crystal & space group & system & functional & remark & result \\
\hline
Ru(acac)3* -> Ru(acac)2* + acac* on Ru(0001), NH precoverage 5.7 per nm² & - & 1.59 nm² cell, acac: acetylacetonate & harmonic transition-state theory on RPBE//rev-vdW-DF2 & the barrier may be far too high, as the path may not begin at the reactant's lowest pose; DFT didn't follow the whole path; may be too fast, as any rise to the separated fragments isn't counted; the reactant is unbound in this method, so this means little & log10 k$_{f}$(200 °C) in s⁻¹ 1.8; log10 k$_{f}$(300 °C) in s⁻¹ 3.6; log10 k$_{f}$(400 °C) in s⁻¹ 4.8 \\
tetragonal STO & I4/mcm & zinc on the titanium site, net spin 0 μB at charge 0 and 1 μB at charge -1 & DD-r²SCAN & one charge is never the lowest (negative U); depends on the cell's size; may include a distortion of the host itself; from an extrapolated curve; such values missed their lab check & lattice relaxation energy in charge state 0, starting from the relaxed structure of charge state -1 2.90 eV; lattice relaxation energy in charge state -1, starting from the relaxed structure of charge state 0 4.15 eV \\
AlHI$_{2}$ adsorbed on Al/Cu-terminated η2-CuAl(001) (axes b < c < a) & - & - & detailed balance with unit sticking on optB88-vdW//rev-vdW-DF2 & the same calculation in rev-vdW-DF2 missed its lab check on binding energies & log10 of the thermal desorption rate constant k$_{des}$ in s⁻¹ at 200 °C -6.8; log10 of the thermal desorption rate constant k$_{des}$ in s⁻¹ at 300 °C -2.6; log10 of the thermal desorption rate constant k$_{des}$ in s⁻¹ at 400 °C 0.3 \\
nitrided SiO2 on the polar faces of 4H-SiC & - & C atom (bonded to 1 H at 1.09 Å, 1 C at 1.70 Å and 2 Si at 1.85 Å; 4.1 Å from the defect's centre; 0.1 Å into the amorphous SiO2 from the interface at the Si face (0001) of 4H-SiC) at an O vacancy with added 2 H (charge +2; 1.3 Å into the amorphous SiO2 from the interface at the Si face (0001) of 4H-SiC) in a stack & HSE06 ΔSCF & atoms' shifts narrowly missed their lab check; one small model of the interface; includes this model's interface dipole & C 1s binding energy shift with respect to the average in the interior of defect-free 4H-SiC 2.80 eV \\
bare GaN(10$\bar{1}$0) surface & - & C atom (in C3H7O; bonded to H, O and 2 C) of reacted iPrOH (split into C3H7O (on Ga) and H (on N)), coverage 1.01 per nm² & PBEsol ΔSCF on r²SCAN+rVV10 geometries & its lab check passed, but had no case like this; other products may be lower & C 1s core ionization energy (relative to the vacuum level of the surface with no adsorbate, calibrated using one experimental peak) 290.61 eV \\
Ge(100)-(2×1), with one H on each dimer atom & - & reaction Ge-H* + MgCp2 → Ge-C5H5* + MgH(C5H5) (ligand's swap with surface hydrogen), 1.28 nm² cell & rev-vdW-DF2//r²SCAN+rVV10 & not checked against measurements & pre-reaction adsorption energy, negative when bound -0.46 eV; reaction energy from separated reactants to separated products 1.08 eV; energy of reaction from isolated reactants to isolated products, at the best site identified 1.04 eV; ΔE$_{rxn}$ from the separated reactants to the adsorbed products, prior to desorption 0.66 eV; desorption energy of the gas-phase product 0.42 eV \\
antipolar orthorhombic (Pbca) HfO2 with Ti on 6.25% of the cation sites & - & clamped to the polar phase's (001) plane at +2% biaxial strain, in its own lowest orientation, one quasi-random Hf30Ti2O64 cell & r2SCAN meta-GGA & not checked against measurements & smallest pseudocubic lattice constant 4.911 Å; intermediate pseudo-cubic cell parameter 5.111 Å; longest pseudocubic lattice constant 5.347 Å \\
fluorinated ($\bar{1}$11) facet of m-ZrO$_{2}$ carrying 18.0 F per square nanometre & - & ligand transfer F* + AlCl(CH3)2 → Cl* + AlF(CH3)2, which hands Cl to a top Zr atom (originally bonded to 5 F and 3 O; already with 1 Cl in place of as many F), 1.33 nm² cell & transition-state theory on r²SCAN+rVV10 & this method missed its lab check on barriers; a lower path may exist; the products lie above the transition state; the starting surface has a lower form; the surface is metastable, as it has a lower form & base-10 logarithm of the forward rate per unoccupied site in s⁻¹, from the gas at 1 Torr, 350 °C 3.9; log10 of the unimolecular rate constant in s⁻¹ at 150 °C, adsorbed state to transition state 3.3; log10 of the unimolecular rate constant in s⁻¹ at 250 °C, adsorbed state to transition state 5.1; log10 of the unimolecular rate constant in s⁻¹ at 350 °C, adsorbed state to transition state 6.2 \\
titanium disilicide (TiSi$_{2}$) & Cmcm & (011) slab, C49 structure, axes a < c < b, 15.5 Å slab, relaxed in the 1×1 cell, a corrugated cut whose sides interlock by 0.40 Å, with Si outermost on both sides, for the Ti atom 1.58 Å below the outermost atom & r2SCAN meta-GGA & - & atomic displacement along the outward surface normal from the bulk-truncated position -0.01 Å; in-plane displacement from the bulk position 0.06 Å; Bader charge 1.27 e; shortest titanium-silicon distance 2.551 Å \\
transition state of the gas-phase protolysis SiH(N(CH3)2)(NH2)2 + NH3 → Si(N(CH3)2)(NH2)3 + H2 & - & singlet path & ωB97X-D3(BJ) & - & imaginary frequency ν‡ (absolute value) 1293 cm⁻¹; Si–H bond length (additional bond between the reactants) 1.93 Å; Mayer bond order of the additional Si–H bond between the two reactants 0.18; Hirshfeld fragment charge (first reactant) -0.17 e \\
In on Si's site near the interface of amorphous SiO2 on amorphous InGaZnO4 & - & 5.5 Å into the amorphous SiO2 from interface 1, at a site bonded to 4 O, Fermi level at the VBM of amorphous InGaZnO4, against tetragonal In and Si & r2SCAN meta-GGA & one site in one model; not checked against measurements & defect formation energy in charge state 0 7.79 eV; defect formation energy in charge state -1 8.01 eV \\
amorphous In-Zn oxide (In:Zn = 1:1) & - & O atom (bonded to 3 In and 1 Zn; 3.84 Å from the defect) at interstitial H (charge +1; as a hydroxyl; nearest metals In at 2.4 Å, Zn at 2.4 Å, In at 2.7 Å, Zn at 2.7 Å and In at 2.7 Å) & r2SCAN meta-GGA & not checked against measurements; a learned potential made the glass; without the cell's charged background, about 0.2 eV higher per unit of positive charge; with the core hole its sign may differ & initial-state O 1s core-level binding energy shift relative to the O average in the defect-free film 0.32 eV; O 1s binding energy shift without final-state effects, relative to the same atom in the absence of the defect 0.12 eV \\
rhombohedral aluminium fluoride & - & calcium on the aluminum site, with the pure elements as reservoirs & r²SCAN with HSE06 band edges & not converged with the cell's size; not checked against measurements & E$_{form}$ (E$_{F}$ at midgap) 2.00 eV; q minimizing the formation energy E$_{f}$(q) at E$_{F}$ = E$_{g}$/2 above the VBM -1 e \\
vacancy of Sn beside an adatom of H in free-standing monolayer 1T-SnS2 & - & - & rev-vdW-DF2 & such values missed their lab check & E(+1/0) - E$_{VBM}$ 1.02 eV; donor ionization energy (+1/0) 0.46 eV; charge-state transition energy E(+1/0) on the absolute vacuum scale -5.93 eV; acceptor ionization energy (0/-1) 1.43 eV; E$_{CBM}$ - E(0/-1) 0.05 eV; charge-state transition energy E(0/-1) on the absolute vacuum scale -5.51 eV \\
In vacancy near the Al$_{2}$O$_{3}$/cation-terminated In$_{0.5}$Ga$_{0.5}$As(001) interface & - & 6.4 Å into the In0.5Ga0.5As from interface 2, the lower cation-terminated (001) face of In0.5Ga0.5As against Al2O3, at a site bonded to 4 As & r2SCAN meta-GGA & one site in one model; the defect moves or rebonds away from this site; the same calculation in HSE06 missed its lab check & trap energy E$_{T}$ − E$_{V}$ for the +1/-2 transition, with respect to the In$_{0.5}$Ga$_{0.5}$As valence band 0.19 eV \\
SiC & F-43m & under a constant hydrostatic pressure of 8 GPa, in tension along [100], other stresses relaxed, stress and strain counted from the hydrostatic state & r2SCAN meta-GGA & - & ε$_{trans}$ (⊥ load, ⊥ [010]) at ε$_{axial}$ = +15% -2.6 %; ε$_{trans}$ (⊥ load, ⊥ [010]) at ε$_{axial}$ = +17.5% -2.7 %; ε$_{trans}$ (⊥ load, ⊥ [010]) at ε$_{axial}$ = +20% -2.8 %; ε$_{trans}$ (⊥ load, ⊥ [010]) at ε$_{axial}$ = +22.5% -2.9 %; ε$_{trans}$ (⊥ load, ⊥ [010]) at ε$_{axial}$ = +25% -2.9 %; ε$_{trans}$ (⊥ load, ⊥ [010]) at ε$_{axial}$ = +27.5% -2.8 % \\